At the r²SCAN level, a defect pair of Sc at the Hf position and an O vacancy in ordered Hf0.5Zr0.5O2 (Pc) (on the O sublattice with 2 Hf and 1 Zr neighbours, average bond length 2.11 Å, total magnetization 1 μB for q = -2 and 0 μB for q = -3, in a metastable structure at q = -2) (remark: the pair isn't bound at some charges; this method missed its lab check) shows a transition level above valence band (-2/-3) of 4.37 eV and a transition level below conduction band (-2/-3) of 0.10 eV.
At the DD-RSH-CAM level, interstitial Si in ordered Mg0.125Zn0.875Se (F-43m) (chemically ordered alloy) (remark: a lower state may be missing; a charge may not be stable; this method missed its lab check) shows a transition level above valence band (0/-1) of 2.94 eV, a transition level below conduction band (0/-1) of 0.27 eV, a transition level above valence band (-1/-2) of 2.98 eV and a transition level below conduction band (-1/-2) of 0.22 eV.
At the r²SCAN level, a defect pair of F at the O position and Ga at the Mg position in periclase (MgO) (lowest formation energy configuration for each q) (remark: the pair may not be bound; not checked against measurements) shows a transition level above valence band (+2/0) of 3.90 eV, a pressure coefficient of the transition level's height above the valence band (+2/0) of 25 meV/GPa and a pressure coefficient of the transition level's depth below the conduction band (+2/0) of 36 meV/GPa.
According to HSE, Hg at the Al position in alpha-Al2O3 (net spin moment: 1 μB for charge 0, 0 μB for charge -1) has a transition level above valence band (0/-1) of 1.85 eV and a transition level below conduction band (0/-1) of 6.26 eV.
According to dielectric-dependent range-separated hybrid r2SCAN, an adsorbed Al adatom on a free-standing single puckered layer of GeSe (remark: the same atoms are lower as another defect; such values missed their lab check) has a transition level above valence band (+1/0) of 1.30 eV, a transition level below conduction band (+1/0) of 1.35 eV, a transition level relative to the vacuum level (+1/0) of -4.21 eV, a transition level above valence band (0/-1) of 1.62 eV, a transition level below conduction band (0/-1) of 1.03 eV and a transition level relative to the vacuum level (0/-1) of -3.89 eV.
According to DD-RSH-CAM, vanadium (V, which isn't a vacancy) on Si's site in Si2CN4 (Aea2) (remark: less sure for a partly filled d or f shell; the carriers may be the host's own; a charge may not be stable; this method missed its lab check) has a transition level above valence band (-1/-2) of 5.94 eV and a transition level below conduction band (-1/-2) of 1.52 eV.
At the HSE level, a defect pair of Cd at the Ga position and a Ga vacancy in alpha-GaN (net spin moment: 2 μB for charge +2, 1 μB for charge +1) (remark: the same atoms are lower as another defect) shows a transition level above valence band (+2/+1) of 0.51 eV and a transition level below conduction band (+2/+1) of 2.70 eV.
According to DD-RSH-CAM, interstitial Ar in wurtzite BeO (P63mc) (remark: the carriers may be the host's own; a lower state may be missing; the host's gap may be too wide; the guest may have taken a host atom's site; this method missed its lab check) has a transition level above valence band (+2/0) of 4.82 eV and a transition level below conduction band (+2/0) of 6.84 eV.
According to DD-PBE0 on r2SCAN geometries, an additional cobalt atom in the amorphous Al3O3N matrix (mean over the most stable site of each cell) (remark: not checked against measurements; a learned potential made the glass) has a transition level above valence band (+3/+2) of 1.31 eV, a transition level above valence band (+2/+1) of 2.89 eV, a transition level above valence band (+1/0) of 4.74 eV and a transition level above valence band (0/-1) of 4.86 eV.
At the HSE level, a single P-for-Se substitution in a freestanding 2H-WSe2 monolayer strained in plane to εxx = εyy = +4% (remark: such values missed their lab check) shows a transition level above valence band (+1/0) of -0.22 eV, a transition level below conduction band (+1/0) of 1.70 eV, a transition level relative to the vacuum level (+1/0) of -5.81 eV, a transition level above valence band (0/-1) of 0.74 eV, a transition level below conduction band (0/-1) of 0.75 eV and a transition level relative to the vacuum level (0/-1) of -4.86 eV.
At the r2SCAN with HSE06 band edges level, Pt at the Al position in ordered In0.25Al0.75As (P-43m) (chemically ordered alloy) (remark: spin-orbit coupling matters here, and is left out; may be too deep; less sure for a partly filled d or f shell) shows a transition level above valence band (-1/-2) of 1.74 eV and a transition level below conduction band (-1/-2) of 0.41 eV.
At the r2SCAN+rVV10 level, Fe on Zr's site in free-standing monolayer 1T-ZrS2 (remark: such values missed their lab check) shows a transition level above valence band (+1/-1) of 0.36 eV, a transition level below conduction band (+1/-1) of 1.18 eV and a transition level relative to the vacuum level (+1/-1) of -6.44 eV.
According to r²SCAN, Sc on Hf's site next to interstitial Cu in monoclinic HfO2 (P21/c) (net spin 1 μB at charge -1 and 0 μB at charge -2) (remark: one charge is never the lowest (negative U); this method missed its lab check) has a transition level above valence band (-1/-2) of 4.05 eV and a transition level below conduction band (-1/-2) of 0.53 eV.
According to HSE, Ir at the Ti position in Pb2ZrTiO6 (R3m) (remark: spin-orbit coupling matters here, and is left out; less sure for a partly filled d or f shell; the host's gap is unsure) has a transition level above valence band (+2/+1) of 0.91 eV, a transition level below conduction band (+2/+1) of 3.01 eV, a transition level above valence band (+1/0) of 1.30 eV, a transition level below conduction band (+1/0) of 2.62 eV, a transition level above valence band (0/-1) of 1.75 eV and a transition level below conduction band (0/-1) of 2.17 eV.
At the r²SCAN level, a defect pair of As at a substitutional site and As at a substitutional site in diamond-cubic Ge (lowest formation energy configuration for each q) (remark: the pair may not be bound) shows a transition level above valence band (+2/+1) of 0.01 eV, a pressure coefficient of the transition level's height above the valence band (+2/+1) of 9 meV/GPa and a pressure coefficient of the transition level's depth below the conduction band (+2/+1) of 37 meV/GPa.
At the r2SCAN with HSE06 band edges level, La at the Ti position in rhombohedral BaTiO3 (R3m) (remark: less sure for a partly filled d or f shell; the host's gap is unsure; this method missed its lab check) shows a transition level above valence band (+1/-1) of 0.77 eV and a transition level below conduction band (+1/-1) of 3.19 eV.